Computed values

| formula | symmetry | system | method | κL along a in a single 100 nm grain [W/(m·K)] | b-axis κph within one 100 nm crystallite [W/(m·K)] | intragrain lattice thermal conductivity along c for a grain size of 100 nm [W/(m·K)] |
|---|---|---|---|---|---|---|
| RuPSe | P21/c | at 600 K | r2SCAN | 8.3 | 8.5 | 9.0 |